Simulation summary

Q: What does MGGAC give for the Pb$_{Ag}$ defect in AgH$_{3}$NBr (P2$_{1}$/m) (1 in 8)?
A: The net spin magnetization integrated over the cell is 1.002 μ_B and the highest spin magnetic moment among all atomic sites is 0.288 μ_B.

Task: estimate the r2SCAN result for the La$_{Sr}$ defect in SrCaBi$_{6}$ (P4/mmm) (1 in 4).
Answer: a-axis length 4.976 Å, c lattice constant 10.14 Å, average distance from the dopant site to its 12 nearest neighbors 3.543 Å and relative change in volume per atom -0.297 %